Simulation summary

Crystal, Case, Theory, Remark, net magnetic moment (spin only) in charge state +1 [μB], "d(Cl–Ga), shortest bond of the Cl atom, q = +1 [Å]", IAO atomic charge of Cl for the defect in charge state +1 [e]
V_O–Cl pair near the amorphous SiO2/β-Ga2O3(-201) heterointerface, 1.0 Å into β-Ga2O3 from interface 1, HSE, one site in one model, 0.00, 2.428, -0.11